Calculated properties

In-Ga-O in the amorphous phase (In:Ga at. ratio 1:1), O atom (bonded to 4 In; 3.12 Å from the defect) at an O vacancy holding one H (charge +1; as H on metal; the missing O was bonded to 2 In and 1 Ga; nearest metals Ga at 1.7 Å, In at 2.2 Å, In at 2.3 Å, In at 3.6 Å and In at 3.7 Å) / LAK on r²SCAN geometries (remark: such values missed their lab check; a learned potential made the glass) / ¹⁷O quadrupolar coupling constant C_Q: -1.72 MHz
amorphous In-Ga oxide (In:Ga = 3:1), O atom (bonded to 4 In; 3.64 Å from the defect) at an O vacancy holding one H (charge -1; as H on metal; the missing O was bonded to 3 In and 1 Ga; nearest metals In at 1.9 Å, In at 2.0 Å, Ga at 2.1 Å, In at 2.7 Å and Ga at 3.7 Å) / LAK on r²SCAN geometries (remark: such values missed their lab check; a learned potential made the glass; it may ionize in a larger cell; metals trap two of the electrons, and in HSE06 such forms are almost never as stable as charge +1) / ¹⁷O quadrupolar coupling constant C_Q: -2.26 MHz
amorphous In-Zn oxide (In:Zn = 1:2), O atom (bonded to 2 In and 1 Zn; to 2 In and 2 Zn without the defect; 2.74 Å from the defect) at an O vacancy with one H 2.6 Å away (charge -1; as H on metal; the missing O was bonded to 2 In and 1 Zn; the metals nearest to the vacant site are Zn at 1.7 Å, In at 1.7 Å, In at 1.9 Å, In at 3.2 Å and Zn at 3.7 Å) / LAK on r²SCAN geometries (remark: such values missed their lab check; a learned potential made the glass; metals trap two of the electrons, and in HSE06 such forms are almost never as stable as charge +1) / ¹⁷O quadrupolar coupling constant C_Q: 4.47 MHz
Ga-Zn-O in the amorphous phase (Ga:Zn at. ratio 1:1), O atom (bonded to 3 Ga; 2.66 Å from the defect) at an O vacancy with one H 2.4 Å away (charge -1; as H on metal; the missing O was bonded to 1 Ga and 2 Zn; the metals nearest to the vacant site are Ga at 1.4 Å, Zn at 1.6 Å, Zn at 1.7 Å, Ga at 3.3 Å and Ga at 3.4 Å) / r²SCAN (remark: such values missed their lab check; a learned potential made the glass; metals trap two of the electrons) / ¹⁷O quadrupolar coupling constant C_Q: 5.71 MHz / EFG asymmetry parameter η: 0.15
amorphous InGaZnO4, O atom (bonded to 1 In and 2 Ga; 2.75 Å from the defect) at an O vacancy with one H 2.2 Å away (charge -1; as H on metal; the missing O was bonded to 1 In, 1 Ga and 1 Zn; the metals nearest to the vacant site are In at 1.6 Å, Ga at 1.7 Å, Zn at 2.5 Å, Zn at 2.7 Å and Ga at 3.7 Å) / r²SCAN (remark: such values missed their lab check; a learned potential made the glass; metals trap two of the electrons, and in HSE06 such forms are almost never as stable as charge +1) / ¹⁷O quadrupolar coupling constant C_Q: 4.87 MHz / EFG asymmetry parameter η: 0.56
amorphous In-Ga oxide (In:Ga = 1:2), O atom (bonded to 2 In and 2 Ga; 2.40 Å from the defect) at an O vacancy with one H 2.7 Å away (charge -1; as H on metal; the missing O was bonded to 1 In and 2 Ga; the metals nearest to the vacant site are Ga at 0.8 Å, In at 2.3 Å, Ga at 2.8 Å, Ga at 3.2 Å and Ga at 3.5 Å) / HSE06 on r²SCAN geometries (remark: such values missed their lab check; a learned potential made the glass; metals trap two of the electrons, and in HSE06 such forms are almost never as stable as charge +1) / ¹⁷O quadrupolar coupling constant C_Q: 2.51 MHz
amorphous mixed oxide of indium, gallium and zinc in the atomic proportions 2:1:3, O atom (bonded to 2 In and 1 Ga at 1.87 to 2.12 Å), no defects, quench #4 / HSE06 on r²SCAN geometries (remark: such values missed their lab check; a learned potential made the glass; the sign means little, as η is near 1) / ¹⁷O quadrupolar coupling constant C_Q: 5.44 MHz
Ga-Zn-O in the amorphous phase (Ga:Zn at. ratio 1:2), O atom (bonded to 1 Ga and 2 Zn; 3.89 Å from the defect) at an O vacancy holding two H (charge +2; as one H on metal and a hydroxyl; the missing O was bonded to 1 Ga and 3 Zn; nearest metals Ga at 1.7 Å, Zn at 2.1 Å, Zn at 2.3 Å, Zn at 2.9 Å and Ga at 3.4 Å) / r²SCAN (remark: such values missed their lab check; a learned potential made the glass) / ¹⁷O quadrupolar coupling constant C_Q: 4.19 MHz / EFG asymmetry parameter η: 0.89
amorphous In-Ga-Zn oxide (In:Ga:Zn = 1:2:1), O atom (bonded to 2 In and 1 Ga; 3.02 Å from the defect) at interstitial H (charge -1; as H on metal; nearest metals Ga at 1.7 Å, In at 2.1 Å, Zn at 3.5 Å, Ga at 3.6 Å and Ga at 3.8 Å) / HSE06 on r²SCAN geometries (remark: such values missed their lab check; a learned potential made the glass; usually not the lowest form at this charge; includes a lasting rearrangement of the glass) / ¹⁷O quadrupolar coupling constant C_Q: 5.31 MHz
amorphous In-Ga-Zn oxide (In:Ga:Zn = 5:1:6), O atom (bonded to 2 In and 2 Zn; 3.54 Å from the defect) at an O vacancy holding one H (charge -1; as H on metal; the missing O was bonded to 2 In and 1 Ga; nearest metals Ga at 1.6 Å, In at 1.7 Å, In at 2.4 Å, Zn at 3.3 Å and Zn at 3.7 Å) / LAK on r²SCAN geometries (remark: such values missed their lab check; a learned potential made the glass; it may ionize in a larger cell; metals trap two of the electrons, and in HSE06 such forms are almost never as stable as charge +1) / ¹⁷O quadrupolar coupling constant C_Q: 2.56 MHz
Ga-Zn-O in the amorphous phase (Ga:Zn at. ratio 1:5), O atom (bonded to 4 Zn at 1.93 to 2.22 Å), no defects, quench #5 / r²SCAN (remark: such values missed their lab check; a learned potential made the glass) / ¹⁷O quadrupolar coupling constant C_Q: -2.56 MHz / EFG asymmetry parameter η: 0.36
amorphous In-Ga-Zn oxide (In:Ga:Zn = 4:1:1), O atom (neighbours Ga at 1.92 Å (which has 5 O), Ga at 1.95 Å (3 O), In at 2.19 Å (6 O), In at 2.28 Å (6 O); 3.08 Å from the defect) at an O vacancy with one H 3.2 Å away (charge -1; as H on metal; the missing O was bonded to 2 In, 1 Ga and 1 Zn; the metals nearest to the vacant site are Ga at 1.5 Å, In at 1.9 Å, In at 2.1 Å, Ga at 3.7 Å and In at 3.8 Å) / r²SCAN (remark: such values missed their lab check; a learned potential made the glass; it may ionize in a larger cell; metals trap two of the electrons, and in HSE06 such forms are almost never as stable as charge +1; includes a lasting rearrangement of the glass) / ¹⁷O quadrupolar coupling constant C_Q: 2.53 MHz / EFG asymmetry parameter η: 0.70
amorphous Ga2O3, O atom (bonded to 3 Ga at 1.83 to 1.91 Å) (the 5th highest in coupling of 5 such), no defects, quench #5 / HSE06 on r²SCAN geometries (remark: such values missed their lab check; a learned potential made the glass) / ¹⁷O quadrupolar coupling constant C_Q: 5.76 MHz
Ga-Zn-O in the amorphous phase (Ga:Zn at. ratio 2:1), O atom (bonded to 2 Ga and 1 Zn; 2.62 Å from the defect) at an O vacancy holding one H (charge +1; as H on metal; the missing O was bonded to 2 Ga and 1 Zn; nearest metals Ga at 1.6 Å, Zn at 2.4 Å, Ga at 2.4 Å, Ga at 3.1 Å and Ga at 3.1 Å) / r²SCAN (remark: such values missed their lab check; a learned potential made the glass) / ¹⁷O quadrupolar coupling constant C_Q: 5.63 MHz / EFG asymmetry parameter η: 0.62
In-Zn-O in the amorphous phase (In:Zn at. ratio 1:1), O atom (bonded to 3 In and 1 Zn at 2.01 to 2.28 Å), no defects, quench #7 / HSE06 on r²SCAN geometries (remark: such values missed their lab check; a learned potential made the glass; the sign means little, as η is near 1) / ¹⁷O quadrupolar coupling constant C_Q: -2.24 MHz
In-Zn-O in the amorphous phase (In:Zn at. ratio 2:1), O atom (bonded to 3 In and 1 Zn at 1.99 to 2.31 Å), no defects, quench #8 / HSE06 on r²SCAN geometries (remark: such values missed their lab check; a learned potential made the glass; the sign means little, as η is near 1) / ¹⁷O quadrupolar coupling constant C_Q: -2.66 MHz
In-Zn-O in the amorphous phase (In:Zn at. ratio 1:3), O atom (bonded to 2 In and 2 Zn; to 2 In and 1 Zn without the defect; 2.88 Å from the defect) at interstitial H (charge -1; as H on metal; nearest metals In at 1.8 Å, Zn at 2.5 Å, Zn at 2.6 Å, Zn at 2.7 Å and Zn at 3.2 Å) / LAK on r²SCAN geometries (remark: such values missed their lab check; a learned potential made the glass; usually not the lowest form at this charge; the sign means little, as η is near 1) / ¹⁷O quadrupolar coupling constant C_Q: -1.75 MHz
In-Ga-O in the amorphous phase (In:Ga at. ratio 2:1), O atom (bonded to 2 In and 1 Ga; 3.06 Å from the defect) at interstitial H (charge -1; as H on metal; nearest metals Ga at 1.6 Å, In at 2.3 Å, In at 2.9 Å, In at 3.5 Å and In at 3.6 Å) / HSE06 on r²SCAN geometries (remark: such values missed their lab check; a learned potential made the glass; usually not the lowest form at this charge; includes a lasting rearrangement of the glass) / ¹⁷O quadrupolar coupling constant C_Q: 5.79 MHz
amorphous mixed oxide of indium, gallium and zinc in the atomic proportions 10:1:1, O atom (bonded to 4 In; 3.61 Å from the defect) at an O vacancy with one H 3.1 Å away (charge -1; as H on metal; the missing O was bonded to 4 In; the metals nearest to the vacant site are In at 1.7 Å, In at 1.9 Å, In at 2.2 Å, In at 3.1 Å and In at 3.7 Å) / LAK on r²SCAN geometries (remark: such values missed their lab check; a learned potential made the glass; it may ionize in a larger cell; metals trap two of the electrons, and in HSE06 such forms are almost never as stable as charge +1) / ¹⁷O quadrupolar coupling constant C_Q: -0.79 MHz
amorphous In-Ga-Zn oxide (In:Ga:Zn = 3:2:1), O atom (bonded to 3 In and 1 Ga; 3.86 Å from the defect) at interstitial H (charge +1; as a hydroxyl; nearest metals Ga at 2.5 Å, In at 2.7 Å, Zn at 2.8 Å, Ga at 3.1 Å and In at 3.1 Å) / r²SCAN (remark: such values missed their lab check; a learned potential made the glass; includes a lasting rearrangement of the glass) / ¹⁷O quadrupolar coupling constant C_Q: 3.21 MHz / EFG asymmetry parameter η: 0.58
amorphous mixed oxide of indium, gallium and zinc in the atomic proportions 1:4:1, O atom (bonded to 1 Ga and 3 Zn; to 1 Ga and 2 Zn without the defect; 2.66 Å from the defect) at an O vacancy holding two H (charge +2; as one H on metal and a hydroxyl; the missing O was bonded to 1 In, 1 Ga and 1 Zn; nearest metals Ga at 2.1 Å, Zn at 2.2 Å, In at 2.7 Å, Ga at 2.8 Å and Zn at 3.1 Å) / r²SCAN (remark: such values missed their lab check; a learned potential made the glass) / ¹⁷O quadrupolar coupling constant C_Q: -2.71 MHz / EFG asymmetry parameter η: 0.52
amorphous Ga-Zn oxide (Ga:Zn = 5:1), O atom (bonded to 3 Ga at 1.88 to 1.89 Å), defect-free, quenched sample 5 / r²SCAN (remark: such values missed their lab check; a learned potential made the glass) / ¹⁷O quadrupolar coupling constant C_Q: 6.07 MHz / EFG asymmetry parameter η: 0.23
In-Zn-O in the amorphous phase (In:Zn at. ratio 5:1), O atom (bonded to 4 In at 2.05 to 2.30 Å), no defects, quench #3 / r²SCAN (remark: such values missed their lab check; a learned potential made the glass) / ¹⁷O quadrupolar coupling constant C_Q: 2.23 MHz / EFG asymmetry parameter η: 0.85
In-Ga-O in the amorphous phase (In:Ga at. ratio 1:5), O atom (bonded to 1 In and 3 Ga; to 3 Ga without the defect; 2.93 Å from the defect) at an O vacancy holding two H (charge 0; as two H on metals; the missing O was bonded to 3 Ga; nearest metals Ga at 1.9 Å, Ga at 1.9 Å, Ga at 2.1 Å, Ga at 3.1 Å and Ga at 3.6 Å) / LAK on r²SCAN geometries (remark: such values missed their lab check; a learned potential made the glass) / ¹⁷O quadrupolar coupling constant C_Q: 4.96 MHz